We ran SevenNet-l3i5 (machine-learned potential) on triclinic barium iodide (BaI4) (space group P-1) and found that its volume is 52 Å³/atom.
When orthorhombic beryllium mercury telluride (BeHg3Te4) (space group Amm2) is calculated with GGA-PBEsol, the volume is 31 Å³/atom.
When La2Zn2CdGa2 (space group C2/m) is calculated with SevenNet-0 (machine-learned potential), the volume is 23 Å³/atom.
When monoclinic ruthenium nickel germanide (Ru4NiGe5) (space group C2/m) is calculated with r²SCAN, the volume is 14 Å³/atom.
We ran GGA-PBEsol on rhombohedral Sc4AgCu2Ga intermetallic (space group R-3m) and found that its volume is 18 Å³/atom.
When monoclinic ordered AlAs0.4Sb0.6 (space group Cm) is calculated with r²SCAN, the volume is 27 Å³/atom.
We ran MACE-MPA-0 (machine-learned potential) on triclinic Ga11ScGe6O30 (space group P1) and found that its volume is 12 Å³/atom.
We ran SevenNet-0 (machine-learned potential) on tetragonal Yb2Sb4O8BrCl (space group I4/mmm) and found that its volume is 16 Å³/atom.